SrAl2S4 [#66] was studied in SOGGA, where its calculated largest gap near EF equals 3.824 eV and its calculated occupied-unoccupied gap equals 3.824 eV.

Substitutional rhodium on the ruthenium site (Rh_Ru) in B2 RuAl (1 out of 16) was studied in r2SCAN+SOC, where its DOS near EF (about ±0.4 eV) equals 0.708 states/eV per atom.

the (100) K2CuNbSe4 surface [#70] (film 7.1 angstroms in thickness) was studied in BEEF-vdW (remark: doubtful: it includes the strain energy of another functional's geometry), where its specific surface energy equals 0.9 J/m^2.

Within r2SCAN meta-GGA, a neutral nickel vacancy defect (Vac_Ni) (next to 8 Al, 1 Co and 5 Ni) in Ru2CoNi3Al6 [#99] (48-atom cell, μi = μi(pure element)) is found to have a defect formation enthalpy ΔHf of 1.5 eV.

Substitutional platinum on the niobium site (Pt_Nb) in AlB2-type NbB2 [#191] (1 out of 8) was studied in OFR2 (remark: doubtful: it includes the strain energy of another functional's geometry), where its substitutional energy equals 3.9 eV.

Within DFT (PBEsol), CoCuSn2 [#187] is found to have a lowest Γ-point phonon frequency excluding acoustic modes (imaginary reported as negative) of 81.39 cm-1.

A sheet of MgBrAt [#12] (1 monolayer) was studied in r2SCAN+D4+SOC, where its E_vac − E_CBM equals 2.3 eV.

Within PET-OMAD-S (machine-learned potential), ScBiSe [#129] is found to have a C44 of 24.13 GPa, a Poisson's ratio (Voigt–Reuss–Hill average) of 0.257, a polycrystalline longitudinal elastic wave velocity vl of 3.619 km s⁻¹, a transverse acoustic velocity vT in polycrystalline form of 2.071 km s⁻¹ and an elastic Debye temperature θD of 235.9 K.

Within BEEF-vdW, a neutral Sn-on-Cu antisite in Ag2CuSnTe4 [I-42m] (32-atom cell) is found to have a DOS near EF (about ±0.4 eV) of 0.316 states/eV per atom.

Within rVV10, a sheet of VSe2 [#194] (1 monolayer) is found to have a cleaving energy of 0.5 J/m^2.

Within r2SCAN+D3(BJ)-ATM, substitutional tungsten on the titanium site (W_Ti) (site 2 of 3) in Ti10Ga6N [#162] (1 out of 20) is found to have a DOS near EF (about ±0.4 eV) of 0.804 states/eV per atom.

the (010) Al3B2P4As surface [#8] (film 5.3 angstroms in thickness) was studied in r2SCAN+D3(BJ), where its specific surface energy equals 1.2 J/m^2.

Within DFT (PBEsol), a neutral cadmium vacancy defect (Vac_Cd) in Ca2CdSbBi [#36] (30-atom cell, μi = μi(pure element)) is found to have a defect formation enthalpy ΔHf of 1.3 eV.

InGaAl3Sb5 [#160] was studied in r2SCAN meta-GGA, where its ΔHf equals -0.2 eV/atom.

Within PET-MAD-S 1.6 (machine-learned potential), substitutional bromine on the chlorine site (Br_Cl) in a sheet of CdClI (1 out of 12) is found to have a substitutional energy of 0.3 eV.

Within HSE06 hybrid DFT, a neutral lanthanum vacancy defect (Vac_La) (site 1 of 2) in CaLa4Te5 [#139] (simulation box of 50 atoms) is found to have a DOS near EF (about ±0.4 eV) of 0.391 states/eV per atom.

Within HSE06 hybrid DFT, Ba5Ca [#189] (remark: doubtful: it includes the strain energy of another functional's geometry) is found to have a ΔHf of 0.0 eV/atom.

In2Al2PSb3 [#8] was studied in r2SCAN+D3(BJ)-ATM+SOC (remark: doubtful: it includes the strain energy of another functional's geometry), where its ΔHf equals -0.3 eV/atom.

Substitutional selenium on the arsenic site (Se_As) in InAl3AsSb3 [#1] (1 out of 4) was studied in revTPSS (remark: doubtful: it includes the strain energy of another functional's geometry), where its substitutional energy equals 0.3 eV.

Within PBEsol+SOC, the (11-20) LiCeCu2P2 surface [#164] (film 7.9 angstroms in thickness) is found to have a magnetic moment of 0.1 Bohr magnetons per atom.

Within HSE03, the (11-20) CoAuAgSn2 surface [#156] (film 6.5 angstroms in thickness) (remark: doubtful: it includes the strain energy of another functional's geometry) is found to have a specific surface energy of 0.3 J/m^2.

Within HSE06 hybrid DFT, the (110) Ta5Ru3 surface [#123] (film 9.0 angstroms in thickness) (remark: doubtful: it includes the strain energy of another functional's geometry) is found to have a specific surface energy of 2.6 J/m^2.

Within WC, the (001) surface of HfPtGe [Pnma] (19.1 Å film) is found to have a workfunction of 4.0 eV.

Within r2SCAN+rVV10, NbW3Se6Te2 [#156] is found to have a DOS near EF (about ±0.4 eV) of 0.242 states/eV per atom.